Calculated properties

otherwise hydrogen-covered germanium (001)-(2×1) surface, reaction Br* + H* → HBr(g) (recombinative desorption) at the two atoms of one dimer (Ge-Br and Ge-H), 2.56 nm² surface cell | transition-state theory on rev-vdW-DF2//r²SCAN+rVV10 (remark: r2SCAN+rVV10 missed its lab check on barriers; the products lie above the transition state; the saddle may be that of another motion) | log10[k(300 °C)/s⁻¹] 0.3 | log10[k(400 °C)/s⁻¹] 2.4 | log10[k(500 °C)/s⁻¹] 3.9